Computed values

At the DFT-PBEsol level, NiOsAl2 [P4/mmm] (remark: doubtful: the cell and its end members may not have kept one structure) shows an energy of mixing from OsAl and NiAl in the Pm-3m structure of -45.45 meV/atom.